Calculated properties

Q: What does MS1 give for a Ti dopant on a Ca site (Ti$_{\mathrm{Ca}}$) in SrCaCuGe$_{2}$Si in Fmmm, no. 69 (1 of 4 replaced)?
A: The density of states N(E) averaged over approximately E$_{F}$ ± 0.4 eV is 0.224 states/eV per atom, the spin polarization ratio near the Fermi energy is 1.73 %, the net magnetic moment of the simulation cell (spin only) is 1.854 μB and the largest atomic spin magnetic moment is 1.387 μB.

Q: What does HSE06 hybrid DFT give for a Ta dopant on a vanadium site (Ta$_{\mathrm{V}}$) (site 4 of 5) in V$_{12}$AuSi$_{3}$ in Pmmm, no. 47 (1 of 24 replaced)?
A: The density of states N(E) averaged over approximately E$_{F}$ ± 0.4 eV is 0.783 states/eV per atom.

Q: What does r2SCAN meta-GGA give for TaMoS$_{3}$Se in P-3m1, no. 164?
A: The density of states N(E) averaged over approximately E$_{F}$ ± 0.4 eV is 0.316 states/eV per atom.

Q: What does SCAN+rVV10 give for Ti2Cr2N3 in Fmmm?
A: The density of states N(E) averaged over approximately E$_{F}$ ± 0.4 eV is 0.648 states/eV per atom.